Al-site Zr at the [1-10] symmetric tilt Σ3 (112) grain boundary in CsCl-type NiAl, substitutional at the most compressed Al site, one solute per 0.80 nm² by r²SCAN (remark: not checked against measurements) → E<sub>seg</sub> vs. substitutional solute in bulk NiAl (E<sub>seg</sub> < 0: segregation favored) -0.06 eV
Ti substituting for Ni at the coincidence interface of NiAl(110) with O-terminated α-quartz SiO2(0001), substituting on the most open Ni site, one solute atom per 1.74 nm², matched at 15:8 surface cells, rotated by 30°, SiO2 strained by 2.9% and 0.8% by r²SCAN (remark: not checked against measurements; an idealized interface, with no sites tried inside the SiO2; the partner has distorted) → E<sub>seg</sub> vs. substitutional solute in bulk NiAl (E<sub>seg</sub> < 0: segregation favored) -0.99 eV
Si substituting for Ni at the coincidence interface of NiAl(110) with Si-terminated 3C-SiC(111), 1 solute per 1.16 nm², 10:14 surface unit cell match, twist angle 10.9°, SiC strain 1.4% and -0.6% by r²SCAN (remark: not checked against measurements; an idealized interface, with no sites tried inside the SiC) → solute segregation energy to the energetically preferred site from a substitutional site in bulk NiAl (negative if bound) -0.97 eV
Al substituting for Ni at the coincidence interface of NiAl(110) with two sheets of graphene, antisite areal density 1/(1.04 nm²), 9-to-20 surface-cell match at 30° rotation, graphene strained 0.8% and -1.2% to fit by rev-vdW-DF2 (remark: not checked against measurements; an idealized interface, with no sites tried inside the graphene) → solute segregation energy to the energetically preferred site from a substitutional site in bulk NiAl (negative if bound) -1.25 eV
Cl substituting for Ni at the coincidence interface of NiAl(110) with bcc Ta(110), substituting on the most compressed Ni site, one solute atom per 0.70 nm², matched at 2:3 surface cells, rotated by 0°, Ta strained by 0.1% and 0.1% by r²SCAN (remark: not checked against measurements; an idealized interface, with no sites tried inside the Ta) → E<sub>seg</sub> vs. substitutional solute in bulk NiAl (E<sub>seg</sub> < 0: segregation favored) 0.18 eV